- ZrBrCl, selenium substitutional on chlorine in a sheet, 25% Se: r2SCAN meta-GGA (remark: doubtful) conduction band minimum below the vacuum level 4.46 eV
- scandium indium bismuth nitride (Sc4InBiN2) [No. 187], neutral bismuth-site vacancy, 32-atom cell: DFT-LDA density of states N(E) averaged over approximately E_F ± 0.4 eV 0.535 states/eV per atom
- ε-iron monosilicide, tin substitutional on iron, 12.5% Sn: WC total magnetization of the cell 1.911 Bohr magnetons, largest local spin magnetic moment μ_spin 0.427 Bohr magnetons
- LiSnBr3, neutral Li vacancy in a sheet, 20-atom cell, from the pure elements: r2SCAN meta-GGA E_form 3.48 eV
- WMo3P6As2 [Cm], neutral Mo-on-P antisite (site 3 of 6), 36-atom cell, from the pure elements: DFT (PBEsol) E_form 2.83 eV
- beryllium zinc telluride (BeZn3Te4) [No. 121]: DFT (PBEsol) atomic volume 26.3 Å³/atom
- tantalum manganese germanide (TaMnGe) [No. 189]: DFT (PBEsol) atomic volume 14.0 Å³/atom
- calcium magnesium vanadium oxide (CaMgV4O10) [No. 38]: HSE06 hybrid DFT atomic volume 13.4 Å³/atom
- AuGaBrI3 [P1]: HSEsol theoretical band gap 2.88 eV
- barium silver copper arsenide (Ba2AgCu3As4) [No. 115], neutral arsenic antisite on the copper site (5-fold site), 30-atom cell: r2SCAN meta-GGA mean outward relaxation of the nearest neighbours around the defect 0.142 Å, largest atomic shift in the host crystal 0.174 Å
- KNaTaNbS6 [No. 1]: HSE06 hybrid DFT theoretical band gap 0.53 eV
- B20-type manganese monogermanide: N12 magnetic moment 0.74 μ_B/atom; vs lab value: saturation moment per atom 0.95 μB (B20, in a saturating field, 5 K, approximate; field-induced technical saturation above about 13 T, helimagnet, magnetization curves)
- SnGeO4 [I41md], (100) surface, 9.8 Å film: HISS E_vac − E_VBM 9.02 eV
- sodium gold carbide (NaAuC2) [No. 123]: HSE06 hybrid DFT theoretical band gap 2.02 eV
- Cd4Se3S [No. 215]: HSE06@PBE theoretical band gap 1.53 eV
- Ba4Sr2Ca3 [C2/m], (100) surface, 9.4 Å film: r2SCAN meta-GGA E_surf 0.40 J/m²